Simulation summary

compound  case  method  remark  E − 0.875 E(perovskite SrTiO3) − 0.125 E(perovskite PbTiO3) [meV per formula unit]
perovskite SrTiO3 with 1 Sr replaced by Pb in a supercell of 8 formula units  fully relaxed  HSE06 on r2SCAN+rVV10 geometries  not checked against measurements  17.8